First-principles data

crystal  system  method  remark  quadrupole coupling C_Q of ¹⁷O [MHz]
amorphous InGaZnO4  O atom (bonded to 2 In, 1 Ga and 1 Zn; 3.78 Å from the defect) at interstitial H (charge +1; as a hydroxyl; nearest metals Zn at 2.2 Å, Ga at 2.4 Å, In at 2.7 Å, Ga at 2.8 Å and In at 2.9 Å)  HSE06 on r2SCAN geometries  such values missed their lab check; a learned potential made the glass  -3.32